DFT results

AlW (No. 65) was studied in GGA-PBE, where its average volume per atom equals 15.4 Å^3/atom. Ag7Co2Nd (No. 139) was studied in GGA-PBE, where its formation energy from the elements equals 0.36 eV atom⁻¹.